compound	space group	case	method	remark	result
VMoFe$_{2}$(110) slab	P4/mmm, No. 123	7.7 Å film	SCAN+rVV10	-	electronic density of states near the Fermi level (within about 0.2 eV) 0.933 states/eV per atom
Mg3AuAg2	-	(101) film, about 9 Å thick ({310} on the underlying cubic axes)	TM	-	electronic density of states near the Fermi level (within about 0.2 eV) 0.369 states/eV per atom
K$_{3}$Sb$_{2}$(110) slab	C2/c, No. 15	19.3 Å film	r²SCAN+rVV10	-	electronic density of states near the Fermi level (within about 0.2 eV) 0.479 states/eV per atom
In$_{2}$AuCoSb$_{2}$(11$\bar{2}$0) slab	R$\bar{3}$m, No. 166	4.4 Å film	DFT-HSE06	-	electronic density of states near the Fermi level (within about 0.2 eV) 0.357 states/eV per atom
NiCuIn$_{4}$(101) slab	P4/mmm, No. 123	10.7 Å film	DFT-HSE06	doubtful	electronic density of states near the Fermi level (within about 0.2 eV) 0.384 states/eV per atom
In$_{2}$AlSb$_{3}$(100) slab	Cmc2$_{1}$, No. 36	8.9 Å film	DFT (LDA)	-	electronic density of states near the Fermi level (within about 0.2 eV) 0.437 states/eV per atom
Mg2Ir3Sb	-	(10-10) film, about 8 Å thick (on the ordered crystal's own axes), with Zn for the outermost Mg	HSEsol	-	electronic density of states near the Fermi level (within about 0.2 eV) 0.437 states/eV per atom
CaLa$_{2}$Ag$_{6}$(10$\bar{1}$0) slab	P6/mmm, No. 191	14.3 Å film	vdW-DF-cx	-	electronic density of states near the Fermi level (within about 0.2 eV) 0.760 states/eV per atom
Ca$_{2}$Pd$_{2}$Bi(010) slab	C2/c, No. 15	5.6 Å film	DFT-HSE06	doubtful	electronic density of states near the Fermi level (within about 0.2 eV) 0.282 states/eV per atom
SnBiSe$_{3}$	P2$_{1}$/m, No. 11	-	DFT-r2SCAN	-	electronic density of states near the Fermi level (within about 0.2 eV) 0.371 states/eV per atom
ScCoH$_{3}$(100) slab	Cmcm, No. 63	5.2 Å film	DFT-HSE06	-	electronic density of states near the Fermi level (within about 0.2 eV) 0.089 states/eV per atom; electron spin polarization in an energy window around E$_{F}$ 77.81 %; largest local spin magnetic moment μ$_{spin}$ 1.694 μ_B
Hf2Ti3CN4	I4mm	-	DFT-HSE06	-	electronic density of states near the Fermi level (within about 0.2 eV) 0.311 states/eV per atom